DFT results

According to OFR2, ZnCuLa2Si2 (P-6m2) (remark: doubtful: it includes the strain energy of another functional's geometry) has a ΔEf of -0.7 eV per atom. According to DFT-PBEsol, TlLiC (F-43m) has a ΔEf of 0.8 eV per atom. According to DFT-PBEsol, TaAu3 (Pmmn) has a ΔEf of -0.1 eV per atom. At the DFT-PBEsol level, Ag4NiRh (Pmmm) shows a ΔEf of 0.2 eV per atom. At the SOGGA level, Ga3CdSc2 (P3m1) shows a ΔEf of -0.5 eV per atom. At the DFT-HSE06 level, Mg2ScIn (P4/mmm) shows a ΔEf of -0.3 eV per atom. At the DFT-HSE06 level, PbGe3 (Cmcm) (remark: doubtful: it includes the strain energy of another functional's geometry) shows a ΔEf of 0.2 eV per atom. According to PBEsol+D3(BJ), SrAu4As2 (R-3m) (remark: doubtful: it includes the strain energy of another functional's geometry) has a ΔEf of -0.3 eV per atom. At the LAK level, Ga2In2BAs5 (I-4m2) (remark: doubtful: it includes the strain energy of another functional's geometry) shows a ΔEf of -0.2 eV per atom. According to DFT (LDA), Rb2KIrCl6 (I4/m) has a ΔEf of -1.8 eV per atom. At the DFT-HSE06 level, Zr2Y2GeSi (P4mm) (remark: doubtful: it includes the strain energy of another functional's geometry) shows a ΔEf of -0.8 eV per atom. According to DFT-PBEsol, NiCuRh4La2B2 (I4/mmm) has a ΔEf of -0.5 eV per atom. According to DFT-HSE06, SnMnTl2S4 (I-42m) has a ΔEf of -0.6 eV per atom. At the PET-OMat-S (machine-learned potential) level, TaZr4Zn3 (P4/mmm) shows a ΔEf of -0.2 eV per atom. At the OFR2 level, FeZr2 (Cmcm) (remark: doubtful: it includes the strain energy of another functional's geometry) shows a ΔEf of -0.1 eV per atom. At the SevenNet-l3i5 (machine-learned potential) level, RhLaAs (I41md) shows a ΔEf of -1.2 eV per atom. According to DFT-HSE06, VTiZrN3 (Imm2) has a ΔEf of -1.5 eV per atom. At the SevenNet-0 (machine-learned potential) level, CoHf3 (P4/mmm) (remark: doubtful: it relaxed to a cell whose proportions differ from the given one's by over 8%) shows a ΔEf of -0.2 eV per atom. According to DFT-r2SCAN, MnSr2O3 (Immm) has a ΔEf of -2.7 eV per atom. According to PET-OMAD-S (machine-learned potential), Pb4CdS5 (Immm) has a ΔEf of -0.5 eV per atom. At the DFT (LDA) level, K5RbP2 (P3m1) shows a ΔEf of -0.3 eV per atom. At the DFT-HSE06 level, Pd2NbTi3 (P4/mmm) shows a ΔEf of -0.4 eV per atom. At the SevenNet-l3i5 (machine-learned potential) level, InPdO2 (P63/mmc) shows a ΔEf of -1.0 eV per atom. At the DFT (LDA) level, WRuCo4Si4 (Cmmm) shows a ΔEf of -0.2 eV per atom.